Within RPBE on r2SCAN+rVV10 geometries, the Mo/o-Hf$_{0.5}$Zr$_{0.5}$O$_{2}$/Mo stack in short circuit ((001)-oriented Pca2_1 film, (110)-oriented metal) (t = 8 cation layers, cation-ordered, Mo (bcc) strained to lattice-match the film, abrupt monodomain model, P = 0 for cubic fluorite, 1/2 excess O per outermost cation site at the upper interface) (remark: not checked against measurements) is found to have a Δ[(φ$_{n}$,top + φ$_{n}$,bottom)/2] between polarization states (up − down) of 0.14 eV and an energy difference between the two polarisation directions (upward minus downward) of -0.12 J/m^2. the W/o-Hf$_{0.5}$Zr$_{0.5}$O$_{2}$/W stack in short circuit ((001)-oriented Pca2_1 film, (110)-oriented metal) (t = 8 cation layers, cation-ordered, W (bcc) strained to lattice-match the film, abrupt monodomain model, P = 0 for cubic fluorite, 1/2 excess O per outermost cation site at the upper interface) was studied in PBEsol on r2SCAN+rVV10 geometries (remark: not checked against measurements), where its Δ[(φ$_{n}$,top + φ$_{n}$,bottom)/2] between polarization states (up − down) equals -0.28 eV and its energy difference between the two polarisation directions (upward minus downward) equals -0.08 J/m^2. a shorted capacitor of tetragonal (P4mm) BaTiO3 (001) between TiC(001) electrodes (16 cation planes thick, ending in TiO2 below and BaO above, rock-salt TiC strained to fit the film, abrupt single-domain model) was studied in LDA on r2SCAN+rVV10 geometries (remark: not checked against measurements; the electrode is strained by up to 8.2%; a band edge may be pinned at the Fermi level; sensitive to the k-mesh; carriers spilled into the film in r2SCAN+rVV10, so barriers and fields reflect a pinned band edge, not the interface), where its Δ[(φ$_{n}$,top + φ$_{n}$,bottom)/2] between polarization states (up − down) equals 0.55 eV. Within RPBE on r2SCAN+rVV10 geometries, a shorted capacitor of tetragonal (P4mm) PbTiO3 (001) between TiN(001) electrodes (16 cation planes thick, ending in TiO2 below and PbO above, rock-salt TiN strained to fit the film, abrupt single-domain model) (remark: not checked against measurements; the electrode is strained by up to 8.1%; sensitive to the k-mesh; carriers spilled into the film in r2SCAN+rVV10, so barriers and fields reflect a pinned band edge, not the interface) is found to have a Δ[(φ$_{n}$,top + φ$_{n}$,bottom)/2] between polarization states (up − down) of 0.08 eV.